Calculated properties

When a surface Ru atom (bonded to H and 9 Ru, and to Si of the adsorbate; 0.1 Å above the adsorbate-free surface's top heavy atom; one of 2 alike) beside reacted SiH2(NMe2)2 (split into C4H13N2Si (on Ru) and H (on Ru)) on clean (0001) surface of ruthenium (surface coverage 0.99 nm⁻²) is calculated with r2SCAN+rVV10 (remark: other products may be lower), the length of the Ru–H bond is 1.81 angstrom, the smallest bonded Ru–Ru distance is 2.63 angstrom, the longest Ru–Ru bond is 2.80 angstrom and the d(Ru–Si_ads) is 2.33 angstrom.

When a surface Ru atom (bonded to H, 6 Al and 4 Ru; 0.1 Å above the adsorbate-free surface's top heavy atom) beside intact adsorbed SiMe4 on clean RuAl(110) (surface coverage 1.00 nm⁻²) is calculated with r2SCAN+rVV10, the length of the Ru–H bond is 2.06 angstrom, the distance from Ru to its nearest bonded Al neighbour is 2.58 angstrom, the longest Ru-Al bond distance is 2.61 angstrom, the smallest bonded Ru–Ru distance is 2.97 angstrom and the longest Ru–Ru bond is 3.03 angstrom.